DFT results

[r2SCAN+rVV10] bare Mo(110) surface, reaction Hf(NMe2)4 → C8H23HfN4* + H* (by C-H scission; Hf(NMe2)4 = tetrakis(dimethylamido)hafnium) at a full inhibitor layer of butanethiol (bound by BuSH → C4H9S* + ½ H2; 5.9 per nm²), less one molecule per cell,, 1.54 nm² of surface per supercell (remark: an unconfirmed saddle): Bader charge on the reacting Mo atom in the transition state = 0.14 e, Bader charge on the reacting C atom in the transition state = 0.49 e, Bader charge on the reacting H atom in the transition state = -0.36 e